Crystal & System & Functional & Remark & Passivation reaction energy (negative if exothermic) exchanging atoms with N2 molecules and H2 molecules (Fermi level at mid-gap of orthorhombic Hf0.5Zr0.5O2) [eV] & Passivation reaction energy (negative if exothermic) from NH3, releasing H2 (Fermi level at mid-gap of orthorhombic Hf0.5Zr0.5O2) [eV] \\
\hline
interfacial O-vacancy–NH complex at the orthorhombic Hf0.5Zr0.5O2(100)/amorphous Al2O3 interface & 0.7 Å into the a-Al2O3 from interface 1 & HISS & one site in one model; a lower structure may be missing; not checked against measurements & 1.06 & 2.28 \\